Simulation summary

Q: What does PET-MAD-S 1.6+D3(BJ) (machine-learned potential) give for Mg2STe (I-42d, No. 122)?
A: The isotropic shear modulus μ (Hill approximation) is 16.39 GPa, the Hill-averaged Young's modulus is 44.08 GPa, the c11 is 60.17 GPa, the c12 is 41.13 GPa, the c13 is 41.16 GPa and the c33 is 58.90 GPa.

Task: estimate the PET-OMat-S (machine-learned potential) result for Y2CoAgO6 (R-3, No. 148).
Answer: isotropic shear modulus μ (Hill approximation) 24.69 GPa, Hill-averaged Young's modulus 68.46 GPa, c11 189.9 GPa, c12 129.2 GPa, c13 45.41 GPa and c33 133.3 GPa

Q: What does PBEsol give for Ba2SrPbTe4 (P2/m) (on the lattice of Ba2SrCaTe4)?
A: The isotropic shear modulus μ (Hill approximation) is 19.84 GPa, the Hill-averaged Young's modulus is 50.77 GPa, the isotropic Poisson ratio (VRH) is 0.280, the aggregate compressional wave velocity VP is 3.300 km/s and the isotropic aggregate VS is 1.825 km/s.

Q: What does PET-MAD-S 1.6 (machine-learned potential) give for ZnAl2SiN4 (I-42m, No. 121) (with the lattice vectors of ZnAl2GeN4)?
A: The isotropic shear modulus μ (Hill approximation) is 124.4 GPa, the Hill-averaged Young's modulus is 298.7 GPa, the c11 is 267.4 GPa, the c12 is 113.4 GPa, the c13 is 115.4 GPa and the c33 is 271.9 GPa.

Q: What does PBEsol give for MgMo5S8 (F-43m)?
A: The isotropic shear modulus μ (Hill approximation) is 33.36 GPa, the Hill-averaged Young's modulus is 92.50 GPa, the c11 is 183.6 GPa, the c12 is 111.6 GPa, the c44 is 31.70 GPa and the isotropic Poisson ratio (VRH) is 0.386.

Q: What does PBEsol give for SrCd2Sb2 (P-3m1, No. 164) (with the lattice vectors of SrCd2As2)?
A: The isotropic shear modulus μ (Hill approximation) is 19.94 GPa, the Hill-averaged Young's modulus is 55.55 GPa, the c11 is 132.7 GPa, the c12 is 79.05 GPa and the c13 is 63.62 GPa.

Task: estimate the PBEsol result for Cd2NiC10N4O8H14Cl4 (P-1, No. 2).
Answer: isotropic shear modulus μ (Hill approximation) 8.92 GPa, Hill-averaged Young's modulus 23.39 GPa, largest atomic spin magnetic moment 1.569 μB, isotropic Poisson ratio (VRH) 0.311, aggregate compressional wave velocity VP 3.693 km/s and isotropic aggregate VS 1.932 km/s

Q: What does MACE-MPA-0 (machine-learned potential) give for BaSi4O9 (C2, No. 5) (with the lattice vectors of PbSi4O9)?
A: The isotropic shear modulus μ (Hill approximation) is 53.95 GPa, the Hill-averaged Young's modulus is 145.6 GPa, the isotropic Poisson ratio (VRH) is 0.349, the aggregate compressional wave velocity VP is 7.559 km/s, the isotropic aggregate VS is 3.640 km/s and the Debye temperature from elastic wave velocities is 540.2 K.